First-principles data

zircon-type ScAsO$_{4}$, neutral interstitial H atom, 36 atoms/cell by LAK => cell spin magnetic moment 1 Bohr magnetons, largest on-site spin moment 0.263 Bohr magnetons
LaCuO3 (P21/c), neutral Cu vacancy, 40-atom cell by PBEsol => cell spin magnetic moment 3 Bohr magnetons, largest on-site spin moment 0.644 Bohr magnetons
orthorhombic CaGe$_{2}$O$_{5}$, Ga on the Ge site (5-fold site), 1 of 8 replaced by rev-vdW-DF2 => cell spin magnetic moment 0.999 Bohr magnetons, largest on-site spin moment 0.187 Bohr magnetons
Ag$_{3}$CuF$_{8}$ (No. 166), Zn on the Cu site, 1 of 4 replaced by PBEsol (remark: doubtful) => cell spin magnetic moment 0.489 Bohr magnetons, largest on-site spin moment 0.630 Bohr magnetons
Ba3ZrTi2O9 (P-3m1), neutral Zr-on-Ba antisite (site 2 of 2), 30-atom cell by LDA (remark: doubtful: the moment doesn't fit the electron count, so bands are partly filled on this k-mesh) => cell spin magnetic moment 0.632 Bohr magnetons, largest on-site spin moment 0.199 Bohr magnetons
K$_{2}$PbSeTe (No. 2), Au on the Pb site, 1 of 6 replaced by LDA => cell spin magnetic moment 0.994 Bohr magnetons, largest on-site spin moment 0.145 Bohr magnetons
Pb$_{8}$S$_{3}$SeTe$_{4}$ (No. 166), neutral Te vacancy defect (site 2 of 2), 32 atoms/cell by PBEsol (remark: doubtful) => cell spin magnetic moment 0.181 Bohr magnetons, largest on-site spin moment 0.013 Bohr magnetons
wurtzite-stannite Cu$_{2}$CdGeS$_{4}$, Bi on the Cd site, 1 of 4 replaced by PBEsol (remark: doubtful: the moment doesn't fit the electron count, so bands are partly filled on this k-mesh) => cell spin magnetic moment 0.773 Bohr magnetons, largest on-site spin moment 0.135 Bohr magnetons
CuMoO$_{4}$-III (No. 2), Hf on the Cu site, 1 of 4 replaced by WC (remark: not the ground state) => cell spin magnetic moment 1 Bohr magnetons, largest on-site spin moment 0.257 Bohr magnetons
CaMnF6 (P312), Sr substituting for Ca, 1 in 6 by r2SCAN => cell spin magnetic moment 18 Bohr magnetons, largest on-site spin moment 2.564 Bohr magnetons
MgInAlTe4 (I-4), Hf substituting for In, 1 in 5 by LAK => cell spin magnetic moment 1 Bohr magnetons, largest on-site spin moment 0.597 Bohr magnetons
BaIn$_{2}$O$_{4}$ (No. 141), P on the O site, 1 of 16 replaced by PBEsol => cell spin magnetic moment 0.998 Bohr magnetons, largest on-site spin moment 0.288 Bohr magnetons
Mg2SSe (I-42d), I substituting for S, 25% I by rVV10 => cell spin magnetic moment 0.958 Bohr magnetons, largest on-site spin moment 0.030 Bohr magnetons
fergusonite YNbO4 (C2/c), P substituting for O (3-fold site), 1 in 16 by PBEsol => cell spin magnetic moment 1 Bohr magnetons, largest on-site spin moment 0.356 Bohr magnetons
MnPtNi$_{2}$N (No. 123), Cr on the Mn site, 1 of 8 replaced by HSE06 (remark: doubtful) => cell spin magnetic moment 12.52 Bohr magnetons
MoOCl3 (C2), P substituting for O, 1 in 6 by r2SCAN+rVV10 => cell spin magnetic moment 5 Bohr magnetons
CaTiF5 (C2/c), Cl substituting for F (site 1 of 3), 1 in 20 by r2SCAN+rVV10 => cell spin magnetic moment 4 Bohr magnetons, largest on-site spin moment 0.750 Bohr magnetons
Ba3SiO5 (I4/mcm), Na substituting for Si, 1 in 4 by r2SCAN => cell spin magnetic moment 3 Bohr magnetons, largest on-site spin moment 0.518 Bohr magnetons
SiTe$_{2}$ (No. 15), Nb on the Si site, 1 of 12 replaced by PBEsol => cell spin magnetic moment 0.967 Bohr magnetons, largest on-site spin moment 0.846 Bohr magnetons
YbMnSb$_{2}$ (No. 129), Cd on the Sb site (8-fold site), 1 of 16 replaced by LDA (remark: doubtful) => cell spin magnetic moment 0.134 Bohr magnetons, largest on-site spin moment 2.980 Bohr magnetons
Mg$_{5}$S$_{4}$Se (No. 139), Au on the Mg site (next to 2 S and 4 Se), 1 of 25 replaced by HSE06 (remark: doubtful) => cell spin magnetic moment 0.500 Bohr magnetons, largest on-site spin moment 0.145 Bohr magnetons
tetragonal SrHfO$_{3}$, Mo on the Sr site, 1 of 8 replaced by HSE06 => cell spin magnetic moment 4 Bohr magnetons, largest on-site spin moment 3.287 Bohr magnetons
double perovskite Sr$_{2}$AlNbO$_{6}$, Ta on the Sr site, 1 of 8 replaced by TASK => cell spin magnetic moment 0.993 Bohr magnetons, largest on-site spin moment 0.719 Bohr magnetons
Mn$_{2}$Cr$_{3}$GaS$_{8}$ (No. 166), neutral Cr vacancy defect, 28 atoms/cell by PBEsol => cell spin magnetic moment 2.032 Bohr magnetons, largest on-site spin moment 3.580 Bohr magnetons